Simulation summary

| Crystal | Functional | Remark | Result |
|---|---|---|---|
| decomposition of surface-bound CH₃NHCH₂ to surface-bound CH₃NHCH and hydrogen adatom on Ru(101̄1) | harmonic transition-state theory on RPBE//rev-vdW-DF2 | - | log10 kf(200 °C) in s⁻¹ 10.1; log10 kf(300 °C) in s⁻¹ 10.6; log10 kf(400 °C) in s⁻¹ 11.0; log10 of the reverse rate constant in s⁻¹ at 300 °C, per site at unit coverages 7.0 |
| *TiF₄ + *AlH₃ → *AlH₃F + *TiF₃ on Al-terminated Al₃Ti(110) | harmonic transition-state theory on r²SCAN+rVV10//rev-vdW-DF2 | the same calculation in rev-vdW-DF2 missed its lab check on barriers | log10 of the forward rate coefficient in s⁻¹ per surface site at 200 °C, for unit coverages of the reactants 1.4; log10 of the forward rate coefficient in s⁻¹ per surface site at 300 °C, for unit coverages of the reactants 3.4; log10 of the forward rate coefficient in s⁻¹ per surface site at 400 °C, for unit coverages of the reactants 4.8 |